PBEsol+D3(BJ) predicts that a (110)-oriented LiAg2Cd surface (Fm-3m, No. 225) (slab thickness = 6.9 Å) (remark: doubtful: it includes the strain energy of another functional's geometry) has an E_surf of 1.4 J m-2. RPBE predicts that a (110)-oriented TiCoCuAl surface (P4mm, No. 99) (slab thickness = 9.9 Å) has a work function of 3.8 eV. PBEsol gives a neutral missing N atom (VN) (site 2 of 2) in Hf4CN3 (R-3m, No. 166) (pure-element reservoirs, 32-atom supercell) an energy of formation of 3.6 eV. PBEsol gives TiGeCSi (P3m1, No. 156) a volume of 16 Å3/atom. PBEsol predicts that Cu substituting for Ni (CuNi) in ScNi2 (Fd-3m, No. 227) (site fraction 1/16) has a ΔE_sub of 0.4 eV. SevenNet-0 (machine-learned potential) gives Cl substituting for O (ClO) (3-fold site) in SrSnO3 (Imma, No. 74) (site fraction 1/24) a ΔE_sub of 2.6 eV. r2SCAN predicts that a neutral O interstitial in Y4SeSTe4 (Imm2) (30-atom cell) has a largest displacement of a host atom of 1.996 Å. LDA gives a neutral Sn-on-Ti antisite defect (SnTi) in TiSn2Se6 (P-3m1, No. 164) (pure-element reservoirs, 36-atom supercell) (remark: doubtful: it includes the strain energy of another functional's geometry) an energy of formation of 2.1 eV. LDA predicts that a sheet of BN (P-6m2) (2 layers) (remark: doubtful) has an E_vac − E_VBM of 6.3 eV. MACE-MPA-0 (machine-learned potential) predicts that Ta3ZrNb2N3 (Cm) has a transverse acoustic velocity vT in polycrystalline form of 2.895 km s⁻¹ and a ΘD (elastic) of 401.3 K. PBEsol predicts that the (001) surface of orthorhombic BaCl2 (Pnma) (18.7 Å film) has an E_surf of 0.3 J m-2. PBE predicts that In substituting for Pb (InPb) (site 2 of 2) in Pb4CdSnTe6 (P-3m1, No. 164) (site fraction 1/12) has a cell length a of 4.570 Å, a c of 22.31 Å, an average distance from the dopant site to its 6 nearest neighbors of 3.200 Å and a change in cell volume per atom of -0.666 %. PBE gives a neutral N self-interstitial (N_i) in Ti2HfCN2 (P-3m1, No. 164) (calculated in a cell of 24 atoms) an electronic density of states near the Fermi level (within about 0.4 eV) of 0.263 states/eV per atom. r2SCAN gives a (001)-oriented baddeleyite-type HfO2 surface (slab thickness = 13.2 Å) an E_surf of 1.7 J m-2. PBE+D3(BJ) predicts that a (100)-oriented matlockite-type BaFI surface (slab thickness = 4.6 Å) has a calculated Eg of 4.1 eV. PBE+D3(BJ) gives the (110) surface of zinc-blende BP (F-43m) (19.2 Å film) an E_vac − E_VBM of 5.5 eV.